| crystal | system | theory | ionization energy [eV] |
|---|---|---|---|
| UO2F2 | sheet | HISS | 11.15 |